{"formula": "Cd1 Mg2 O4 Zn1", "sg": "Cmmm", "xc": "PBEsol+U", "remark": "doubtful: it includes the strain energy of another functional's geometry", "mixing energy relative to Cd3ZnO4 and Mg3ZnO4 in the Cmmm structure [meV atom⁻¹]": 55.07}
{"formula": "Cd2 Mg1 O4 Zn1", "sg": "Cmmm", "xc": "DFT (PBEsol)", "remark": "doubtful: the cell and its end members may not have kept one structure", "mixing energy relative to Cd3ZnO4 and Mg3ZnO4 in the Cmmm structure [meV atom⁻¹]": 88.68}